DFT results

| Crystal | System | Theory | Remark | Result |
|---|---|---|---|---|
| gaseous CHCF | 10 Pa in 100 Pa N2 | unimolecular rate theory on r²SCAN-D4//PBE0-D3(BJ) | the same calculation in ωB97M-V missed its lab check on main-group rates; faster routes may be missing | log10 of an upper bound on the total one-step unimolecular decomposition rate in s⁻¹ (100 °C) -60.2; log10 of an upper bound on the total one-step unimolecular decomposition rate in s⁻¹ (200 °C) -44.7; log10 of an upper bound on the total one-step unimolecular decomposition rate in s⁻¹ (300 °C) -34.6; log10 of an upper bound on the total one-step unimolecular decomposition rate in s⁻¹ (400 °C) -27.6 |
| amorphous HfO2 with 6.7 OH per nm² | (cyclopentadienyl)tris(dimethylamido)hafnium adsorbed on a full inhibitor layer of butyl(dimethylamino)dimethylsilane (bound by SiMe2(nBu)(NMe2) + H* → SiC6H15* + C2H7N; 2.5 per nm²), 1.19 nm² cell, gas at 10 Pa | transition-state theory on rev-vdW-DF2//r²SCAN+rVV10 | not checked against measurements; one patch of a glass that a learned potential made; with estimated vibrations | log10 of the equilibrium fractional coverage by the intact molecule, ignoring reactions (250 °C) -9.4 |
| pseudomorphic Co overlayer on Pt(100) | 3-monolayer film | r²SCAN+rVV10 | the program warned about an electronic state | work function 4.06 eV; shortest distance from the first layer to substrate Pt 2.60 Å; Bader charge per atom of the first layer 0.29 e; magnitude of the top layer's Hirshfeld spin moment per atom 2.01 μB; top layer's d-band centre relative to the Fermi level -1.81 eV |
| β-phase Si3N4(0001) with surface group densities of 6.0 nm⁻² (NH2) and 6.0 nm⁻² (NH) | reaction N-H* + WCl5 → N-WCl4* + HCl (first ligand exchange), in-plane supercell area 1.50 nm² | HSE06-D3(BJ)//r²SCAN+rVV10 | not checked against measurements | adsorption energy before reaction (negative if bound) -1.79 eV; reaction energy (from the separated reactants to the adsorbed products, before desorption) -1.36 eV |